DFT results

## cubic MgF2 in Pa-3, holes
HSE06 + spin-orbit coupling results
remark: The holes are so heavy that they may hop rather than move in bands, which the calculation assumes
S (600 K, doping 1e+18 cm⁻³): 894 μV/K
S (600 K, doping 1e+19 cm⁻³): 695 μV/K
S (600 K, doping 1e+20 cm⁻³): 497 μV/K
S (600 K, doping 1e+21 cm⁻³): 300 μV/K

## monoclinic AgAsSe3F6 in C2/m, holes
HSE06 + spin-orbit coupling results
S (600 K, doping 1e+18 cm⁻³): 730 μV/K
S (600 K, doping 1e+19 cm⁻³): 532 μV/K
S (600 K, doping 1e+20 cm⁻³): 334 μV/K
S (600 K, doping 1e+21 cm⁻³): 140 μV/K

## tetragonal PrOBr in P4/nmm, electrons
r2SCAN + spin-orbit coupling results
S (600 K, doping 1e+18 cm⁻³): -759 μV/K
S (600 K, doping 1e+19 cm⁻³): -561 μV/K
S (600 K, doping 1e+20 cm⁻³): -364 μV/K
S (600 K, doping 1e+21 cm⁻³): -179 μV/K

## tetragonal WO3 in P4/ncc, electrons
r2SCAN + spin-orbit coupling results
S (600 K, doping 1e+18 cm⁻³): -578 μV/K
S (600 K, doping 1e+19 cm⁻³): -379 μV/K
S (600 K, doping 1e+20 cm⁻³): -182 μV/K
S (600 K, doping 1e+21 cm⁻³): -33 μV/K